Computed values

initially clean monoclinic HfO2(-111) with 0.8 O per nm² each replaced by 2 Br, reaction O(surface) + Br2(g) → 2 Br(surface) + 1/2 O2(g), cell area 1.31 nm²
functional: HSE06//r2SCAN+rVV10
remark: not checked against measurements
mean energy change of the reaction on going from zero to this coverage: -0.54 eV

Rh4 cluster adsorbed on clean TiC(100), lowest-lying isomer found, unreacted with the support
functional: RPBE
remark: the same calculation in r2SCAN+rVV10 missed its lab check; rests on an intact structure that is metastable against reacting with the surface
average adatom–adatom binding energy per atom of the cluster, isolated-adatom reference (positive = attractive): 0.53 eV
binding energy of one atom to the rest of the adsorbed cluster, relative to an isolated adatom (positive if bound): 0.74 eV
formation energy per atom with respect to bulk metal: 0.82 eV
cohesive energy per atom of the adsorbed cluster, including its bonding to the surface, vs. free atoms (positive = bound): 4.17 eV
dissociation energy into adsorbed 2-atom and 2-atom clusters: 0.66 eV